Within r2SCAN on r2SCAN+rVV10 geometries, a C atom (bonded to 2 H, C and Si) of intact adsorbed Si(nPr)(OMe)3 on bare Mo(110) surface (coverage 0.65 per nm²) (remark: at best metastable, as a reacted form is lower) is found to have a Bader effective charge of carbon in the ground state of -0.76 e.
A C atom (in a molecule with no bond to the surface; bonded to O and 2 C; one of 2 alike) of intact adsorbed 2,2,6,6-tetramethyl-3,5-heptanedione (enol) on α-cristobalite SiO2(101) with 2.4 OSiMe3 and 2.4 OH per nm² (coverage 0.61 per nm²) was studied in r2SCAN on r2SCAN+rVV10 geometries (remark: one of several forms of this termination), where its Bader effective charge of carbon in the ground state equals 0.64 e, its Bader charge of C with the core hole (hole charge included) equals -0.48 e and its Bader electrons gained by the adsorbate upon core-hole creation (overestimates the charge transfer) equals 0.07.